GaAl$_{2}$BP$_{4}$ in Cm, monoclinic / SCAN (remark: doubtful: it includes the strain energy of another functional's geometry) / formation energy per atom: -0.3 eV/atom
ZrTiSiGe in Pmm2, orthorhombic / SevenNet-0 (machine-learned potential) / formation energy per atom: -0.6 eV/atom
PdRhCo4Pt2 in P2/m / WC (remark: doubtful: it includes the strain energy of another functional's geometry) / formation energy per atom: 0.0 eV/atom
ordered MgSe$_{0.4}$Te$_{0.6}$ in Cm, monoclinic / DFT (PBEsol) / formation energy per atom: -1.0 eV/atom
BaCdF$_{4}$ in R$\bar{3}$m, rhombohedral / DFT (PBEsol) / formation energy per atom: -3.0 eV/atom
NbMoSe$_{2}$Te$_{2}$ in P3m1, trigonal / MACE-MPA-0 (machine-learned potential) (remark: doubtful: it includes the strain energy of another functional's geometry) / formation energy per atom: -0.5 eV/atom
NbTaRuCo$_{5}$ in Pmm2, orthorhombic / DFT (PBEsol) / formation energy per atom: -0.2 eV/atom
In$_{2}$GaSb$_{3}$ in P3m1, trigonal / r2SCAN meta-GGA (remark: doubtful: it includes the strain energy of another functional's geometry) / formation energy per atom: -0.2 eV/atom
InGa$_{6}$As$_{2}$Sb$_{5}$ in R3m, rhombohedral / DFT (PBEsol) / formation energy per atom: -0.1 eV/atom
W$_{3}$Mn$_{3}$Pt$_{2}$ in P$\bar{6}$m2, hexagonal / MACE-MPA-0 (machine-learned potential) / formation energy per atom: -0.1 eV/atom
ordered Ga$_{2}$Se$_{1.5}$Te$_{1.5}$ in Pm, monoclinic / r2SCAN meta-GGA (remark: doubtful: it includes the strain energy of another functional's geometry) / formation energy per atom: -0.4 eV/atom
ordered GaTe$_{0.5}$Se$_{0.5}$ in R3m, rhombohedral / PET-OMAD-S+D3(BJ) (machine-learned potential) / formation energy per atom: -0.4 eV/atom
BaBiS$_{2}$F in P4/nmm, tetragonal / PET-MAD-S 1.6+D3(BJ) (machine-learned potential) / formation energy per atom: -2.1 eV/atom
copper(II) metasilicate (CuSiO$_{3}$) in R32, rhombohedral / DFT (PBEsol) / formation energy per atom: -1.8 eV/atom
zinc germanium dinitride (ZnGeN$_{2}$) in P3m1, trigonal / DFT (PBE) / formation energy per atom: -0.1 eV/atom
Mg$_{2}$ZnN$_{2}$ in I4/mmm, tetragonal / PET-MAD-S 1.6 (machine-learned potential) / formation energy per atom: -0.7 eV/atom
Ni$_{3}$AgInBi in P3m1, trigonal / DFT (PBE) (remark: doubtful: it includes the strain energy of another functional's geometry) / formation energy per atom: 0.1 eV/atom
NbCo$_{2}$Ru in P4/mmm, tetragonal / DFT (PBEsol) / formation energy per atom: -0.2 eV/atom
P$_{2}$CO$_{5}$ in Imm2, orthorhombic / r2SCAN meta-GGA (remark: doubtful: it includes the strain energy of another functional's geometry) / formation energy per atom: -0.8 eV/atom
RuCo$_{2}$PdSi$_{8}$ in R3m, rhombohedral / WC (remark: doubtful: it includes the strain energy of another functional's geometry) / formation energy per atom: -0.4 eV/atom
LaTiSi in I4$_{1}$md, tetragonal / LAK (remark: doubtful: it includes the strain energy of another functional's geometry) / formation energy per atom: -0.2 eV/atom
Pb$_{3}$ZrHf$_{2}$O$_{9}$ in P4mm, tetragonal / MACE-MPA-0 (machine-learned potential) (remark: doubtful: it includes the strain energy of another functional's geometry) / formation energy per atom: -2.7 eV/atom
PdNiCuAg in Cm / SevenNet-l3i5 (machine-learned potential) / formation energy per atom: 0.1 eV/atom
ZrNbSi4 in Amm2 / PET-MAD-S 1.6 (machine-learned potential) / formation energy per atom: -0.6 eV/atom